DFT results

[r2SCAN+rVV10] La3AgGeTe7 in P6_3: gap slope with pressure = -61.9 meV/GPa, theoretical gap slope with log volume = 2.85 eV, theoretical least direct gap slope with log volume = 1.81 eV, hydrostatic bulk modulus = 46.1 GPa